PBE run on CaF2-type nickel disilicide, +1% [111] uniaxial strain finished: lowest optical phonon at the zone centre (negative if imaginary) = 287.6 cm⁻¹